| Compound | System | Method | Remark | Result |
|---|---|---|---|---|
| α-cristobalite SiO₂(101) with a surface Cl concentration of 4.9 × 10¹⁴ atoms/cm² | etch step (*O)3SiCl + H2O(g) → (*O)2SiCl(OH) + *OH (H2O breaking the Si-O back bond), computational cell spanning 1.63 nm² in the surface plane | r2SCAN+rVV10 | - | length of the newly formed Si–O bond in the product 1.63 angstrom; length of the newly formed O–H bond in the product 0.98 angstrom |
| F at the (112̄2)[11̄00] symmetric tilt boundary in hexagonal close-packed Ru | on Ru sites, solute coverage 1.06 atoms/nm² | LAK + Landauer transport | the same calculation in r2SCAN missed its lab check on pure metals' clean boundaries; may not be converged | additional specific resistance due to the solute 0.095 fΩ m²; resistance–area product (RA) 0.488 fΩ m²; mean electron reflection probability 45.2 %; Landauer G/A 0.9244 ×10¹⁵ S/m² |
| wurtzite AlN | Mg_Al–Be_Al center, charge -1, spin 1/2, about Cs symmetry, nucleus: Mg with 4 N at 1.98 to 2.20 Å, part of the defect, 2.2 Å from the atom with the most spin | PBEsol on HSE06 geometries | - | ²⁵Mg NQCC 15.6 MHz; Voronoi atomic spin population ρ 0.028 electrons |
| adsorbate-free TiN(100) | one impact of a neutral 25 eV Xe atom, θ = 0°, impact parameters 1.08 Å to the topmost N and 1.12 Å to Ti 0.2 Å below the top, T = 0 K, depth z positive into the slab from the highest host atom, z < 0 above it | r2SCAN molecular dynamics | one trajectory, not a mean | ΔE_pot at 292.7 fs 4.78 eV |